Simulation summary

According to one-shot HSE06 on r2SCAN+rVV10 orbitals and geometries, a vacuum-separated Hf0.5Zr0.5O2 (101) slab containing 6 cation planes and constructed from the tetragonal structure (space group P42/nmc) (indexed on a 3.6 × 3.6 × 5.2 Å cell, Hf and Zr in alternate planes, bare, doped with 1 Ge for Hf per 45 Å² cell, dopants in the second cation layer) (remark: the same calculation in r2SCAN+rVV10 missed its lab check) has a segregation energy from the film's middle (negative if favorable) of -0.042 eV per Ge.
According to one-shot HSE06 on r2SCAN+rVV10 orbitals and geometries, a free-standing (100) film of 6 cation layers cut from polar orthorhombic (Pca21) ZrO2 (polar axis c, 1×2 cell, bare, doped with 1 Ge for Zr per 51 Å² cell, dopants in the outermost cation layer) (remark: the same calculation in r2SCAN+rVV10 missed its lab check; includes the doped film's leaving its phase with the dopants in the middle) has a segregation energy from the film's middle (negative if favorable) of -0.372 eV per Ge.